{"formula": "Cu2GeSe3", "sg": "Fdd2", "case": "at 2 GPa", "xc": "BEEF-vdW", "calculated band-gap energy [eV]": 0.0, "lab value": "Cu2GeSe3 (Imm2) at ambient pressure: band gap 0.8 eV (thermal gap)"}
{"formula": "KAgO2", "sg": "Pmmm", "case": "-1% biaxial strain in the (001) plane", "xc": "HSE12", "calculated band-gap energy [eV]": 2.9}
{"formula": "tetragonal Ba2ZrGeO6", "sg": "P4/mmm", "xc": "GW (G0W0 from HSE06)", "calculated band-gap energy [eV]": 5.4}
{"formula": "tetragonal La3Mg4Lu", "sg": "P4/mmm", "xc": "HSEsol", "calculated band-gap energy [eV]": 0.0}
{"formula": "monoclinic CaGa2SiO6", "sg": "Cc", "xc": "HSEsol", "calculated band-gap energy [eV]": 5.1}
{"formula": "tetragonal Sc4RuCo", "sg": "P4/mmm", "case": "(001) biaxial strain, ε = +0.5%", "xc": "r2SCAN", "calculated band-gap energy [eV]": 0.0}
{"formula": "NiAuAgIn2", "sg": "P3m1", "xc": "LAK", "calculated band-gap energy [eV]": 0.0}
{"formula": "Sc5In4Sn", "sg": "P4/mmm", "xc": "PBEsol", "calculated band-gap energy [eV]": 0.0}
{"formula": "triclinic C51H33Cl3O4S4", "sg": "P1", "xc": "RS-DDH", "calculated band-gap energy [eV]": 4.7}
{"formula": "trigonal CsKZn2As2", "sg": "P-3m1", "xc": "HSE06", "calculated band-gap energy [eV]": 1.0}
{"formula": "monoclinic La4Zn4InGa3", "sg": "Pm", "xc": "r2SCAN", "calculated band-gap energy [eV]": 0.0}
{"formula": "monoclinic Cu2MnSiS3Se", "sg": "Cm", "xc": "r²SCAN0", "calculated band-gap energy [eV]": 3.5}
{"formula": "rhombohedral In3S4", "sg": "R-3m", "xc": "vdW-DF-cx", "calculated band-gap energy [eV]": 0.0}
{"formula": "rhombohedral InBN2", "sg": "R3m", "case": "keeping the GaBN2 lattice", "xc": "PBEsol", "calculated band-gap energy [eV]": 1.5}
{"formula": "Hg4Sn2S3Te3", "sg": "P3m1", "xc": "PBEsol", "calculated band-gap energy [eV]": 0.0}
{"formula": "zincblende mercury telluride", "case": "(110) biaxial strain, ε = -1%", "xc": "HSE06", "calculated band-gap energy [eV]": 0.0, "lab value": "unstrained HgTe (zincblende, F-43m): band gap 0.0 eV (298 K, zero-gap, direct)"}